Simulation summary

Within r2SCAN meta-GGA, GaSnSbO$_6$ (space group Cmmm, No. 65) is found to have a minimum swap energy ΔE$_{swap}$ over pairs of unlike atoms of 0.15 eV.

Within r2SCAN meta-GGA, YGa$_3$ (space group P6$_3$/mmc, No. 194) (elements: metals) is found to have a minimum swap energy ΔE$_{swap}$ over pairs of unlike atoms of 3.12 eV.

MnFeGe (space group P-62m) (elements: metals) was studied in r2SCAN meta-GGA, where its minimum swap energy ΔE$_{swap}$ over pairs of unlike atoms equals 0.28 eV.

Cu$_2$HgSiSeS$_3$ (space group Cm, No. 8) was studied in r2SCAN meta-GGA, where its minimum swap energy ΔE$_{swap}$ over pairs of unlike atoms equals 0.37 eV.